| compound | space group | method | magnetic moment per atom [μ_B/atom] |
|---|---|---|---|
| Cu2O (cuprous oxide) | Pn-3m | r²SCAN+U | 0.0 |